According to HSE06 hybrid DFT, an N dangling bond (backed by three Ga) with added H near the interface of SiO2 on the polar faces of Al0.25Ga0.75N (depth 1.1 Å in the Al₀.₂₅Ga₀.₇₅N, N-polar (0001̄) face against SiO₂, interface 2) (remark: one site in one model; a lower structure may be missing; not checked against measurements) has a binding energy (positive if bound) relative to interstitial H 4.8 Å into the Al0.25Ga0.75N (Fermi level at mid-gap of Al0.25Ga0.75N) of 3.16 eV and a binding energy (positive if bound) relative to interstitial H 4.8 Å into the Al0.25Ga0.75N (Fermi level at the CBM of Al0.25Ga0.75N) of 1.75 eV.